hexagonal Lu8Te in P-62m (r2SCAN-relaxed structure) was studied in r2SCAN, where its mean Fermi velocity equals 3.30 ×10⁵ m/s.

Within LAK, orthorhombic Ti2Sn3 in Cmce (r²SCAN meta-GGA geometry, axes labelled b, c, a from longest to shortest) is found to have a mean Fermi velocity of 3.64 ×10⁵ m/s.

orthorhombic LuSn2 in Cmcm (relaxed using the r2SCAN functional, c the shortest axis and b the longest) was studied in r2SCAN + SOC, where its mean Fermi velocity equals 8.70 ×10⁵ m/s.

Within r2SCAN, A15 Mo3Sn (r2SCAN-relaxed structure) is found to have a mean Fermi velocity of 5.79 ×10⁵ m/s.

Within LAK, monoclinic Ba3Cd2As4 in C2/m (structure optimized with r2SCAN, axes chosen so that a > c > b) (remark: without dispersion, so weakly bound layers or chains may lie too far apart; its Fermi surface is small, so slight doping could change this greatly; it has a gap, or nearly one, in some functional, so may be no metal) is found to have a mean Fermi velocity of 2.37 ×10⁵ m/s.

SrIrIn2 in Cmcm (r2SCAN structure, axes a < c < b) was studied in LAK, where its mean Fermi velocity equals 6.21 ×10⁵ m/s.

Within PBEsol, D022 titanium trialuminide (r2SCAN-relaxed structure) is found to have a mean Fermi velocity of 5.26 ×10⁵ m/s.

Within LAK, tetragonal CaNi2As2 in I4/mmm (r2SCAN-relaxed structure) is found to have a mean Fermi velocity of 5.71 ×10⁵ m/s.

Within LAK, ScAu in Pm-3m (r2SCAN structure) (remark: the lattice has imaginary phonons at 295 K in one or more functionals) is found to have a mean Fermi velocity of 7.12 ×10⁵ m/s.

Within HSE06, cubic RbTe2O6 in Fd-3m (r2SCAN-relaxed structure) (remark: its Fermi surface is small, so slight doping could change this greatly) is found to have a mean Fermi velocity of 7.08 ×10⁵ m/s.

hexagonal LuCuSi in P63/mmc (r2SCAN-relaxed structure) was studied in HSE06, where its mean Fermi velocity equals 6.34 ×10⁵ m/s.

hexagonal ScZn2 in P63/mmc (r2SCAN-relaxed structure) was studied in LAK, where its mean Fermi velocity equals 3.24 ×10⁵ m/s.